Simulation summary

| Crystal | Space group | Method | Remark | net spin moment [μB per atom] |
|---|---|---|---|---|
| Na2Zn2Si2O7 | C2221 | DFT-r2SCAN | - | 0.0 |
| CdInAlSe4 | I-4 | DFT-r2SCAN | - | 0.0 |
| MgSc2Se4 spinel | - | DFT-r2SCAN | - | 0.0 |
| Ti4Cu2O | Fd-3m | DFT-r2SCAN | the magnetic order is undecided | 0.3 |
| Hf3GeC2 | P63/mmc | DFT-r2SCAN | - | 0.0 |
| MnFe3Si8 | P4/mmm | DFT-r2SCAN | the magnetic order is undecided | 0.1 |
| Sr2CuO3 | Immm | r2SCAN+U | - | 0.0 |
| Al2TeSe2 | Cc | DFT-r2SCAN | - | 0.0 |
| ZrTiC | R3m | DFT-r2SCAN | - | 0.0 |
| MoGe | P213 | DFT-r2SCAN | - | 0.0 |
| Te | P-3m1 | DFT-r2SCAN | - | 0.0 |
| V2Cr2C3 | C2/m | DFT-r2SCAN | - | 0.0 |
| Mn2Fe3Al4 | P-3m1 | DFT-r2SCAN | - | 1.5 |
| Sc3Ir4Ga | Pmmm | DFT-r2SCAN | - | 0.0 |
| ordered ZnSe0.5S0.5 | P-4m2 | HSE06+D3 | - | 0.0 |
| Ti3ON3 | Cmcm | DFT-r2SCAN | - | 0.0 |
| HfZrC | Imma | DFT-PBEsol | - | 0.0 |
| Ni5Zn3 | Cmmm | DFT-r2SCAN | - | 0.1 |
| beta-BaB4O7 | - | DFT-r2SCAN | - | 0.0 |
| RaAlSi5O2N7 | P1 | DFT-r2SCAN | - | 0.0 |
| YHfNi | Cmcm | DFT-r2SCAN | - | 0.0 |
| CdZn2Te3 | Cc | r2SCAN+rVV10 | - | 0.0 |
| NaPb2S3 | Immm | DFT-r2SCAN | - | 0.0 |
| Bi2FeGaO6 | Pc | r2SCAN+U | - | 0.0 |